Simulation summary

Na3Ta8N12 (C2/m), (13-3) surface / DFT (r2SCAN) / work function: 2.7 eV